When a surface Mo atom (bonded to H and 10 Mo; level with the adsorbate-free surface's top heavy atom; one of 2 alike) beside the adsorbed product of the step NMe2* → MeN=CH2* + H* (earlier: NMe2 is adsorbed alone) on bare Mo(110) surface (adsorbed at an areal density of 0.89/nm²) is calculated with PBEsol ΔSCF on r2SCAN+rVV10 geometries (remark: its lab check passed, but had no case like this; the product may have lower forms), the Mo 3d5/2 XPS peak position on a Fermi-referenced binding-energy scale calibrated with one measured line is 227.72 eV and the Mo 3d5/2 binding energy shift relative to the substrate peak is -0.18 eV.